transition-state theory on ωB97M-V//r2SCAN+rVV10 gives the reaction GeH4(g) + H* → GeH3* + H2(g) (exchange with a surface group; the molecule's Ge atom gives one of its own H atoms to the leaving group, and takes the surface's) at a surface Si atom on H-covered Si(001)-2×1, with one C atom just under the site (2.36 nm² cell) (remark: not checked against measurements) a log10(rate/s⁻¹) per free site from the gas at 1 Torr, 400 °C of -9.9, a log10(rate/s⁻¹) per free site from the gas at 1 Torr, 600 °C of -6.4, a log10(rate/s⁻¹) per free site from the gas at 1 Torr, 800 °C of -4.1, a log10(rate/s⁻¹) per free site from the gas at 1 Torr, 1000 °C of -2.6, a log10 of the rate constant in s⁻¹ from the adsorbed state at 400 °C of -2.6 and a log10 of the rate constant in s⁻¹ from the adsorbed state at 600 °C of 1.2.